crystal  space group  theory  lowest q = 0 optical phonon frequency ν$_{opt}$ (minus sign if imaginary) [cm⁻¹]
monoclinic Pb$_{5}$CdSe$_{6}$  C2/m, No. 12  DFT (PBEsol)  38.45